{"compound": "wurtzite GaN doped with 33.3% Y on the cation sites", "system": "(0001) thin film under +1% biaxial strain, one quasirandom Ga32Y16N48 supercell", "method": "HSE06 on r²SCAN+rVV10 geometries", "remark": "this method missed its lab check", "theoretical band gap (counting any defect levels) [eV]": 2.94}